DFT results

formula & symmetry & case & functional & remark & result \\
\hline
BiSbSeTe$_{2}$ & #1 & neutral Te on the Bi site ($\mathrm{Te_{Bi}}$) (next to 1 Se and 5 Te), 30-atom cell, from the pure elements & LDA & doubtful: it includes the strain energy of another functional's geometry & formation enthalpy 1.00 eV \\
TiW$_{2}$ intermetallic & #69 & - & PET-MAD-S 1.6 (machine-learned potential) & - & volume 16.1 Å3/atom \\
ordered SrBiO$_{2}$Br$_{0.5}$Cl$_{0.5}$ & #38 & - & SevenNet-l3i5 (machine-learned potential) & - & formation enthalpy -2.00 eV/atom \\
Cu2InAlO4 & C2/m & - & LDA & without LO-TO splitting & highest Γ-point phonon frequency 742 cm^-1 \\
Al2SeS & - & Bi substituting for S in a sheet, 1 in 8 & r2SCAN & - & cell spin magnetic moment 1 Bohr magnetons; highest spin magnetic moment among all atomic sites 0.218 Bohr magnetons \\
WC-type molybdenum mononitride & - & - & AM05 & - & density of states at the Fermi level 0.542 states/eV per atom; average Fermi velocity 6.380 10⁵ m/s \\
TiCo$_{2}$Be intermetallic & #225 & - & r2SCAN & doubtful & density of electronic states g(E) within roughly 0.2 eV on either side of the Fermi level 0.113 states/eV per atom \\
W3Mn & R-3m & - & PBE & - & density of electronic states g(E) within roughly 0.2 eV on either side of the Fermi level 0.768 states/eV per atom; average Fermi velocity 4.643 10⁵ m/s; near-E$_{F}$ spin polarization 39.89 %; highest spin magnetic moment among all atomic sites 1.868 Bohr magnetons \\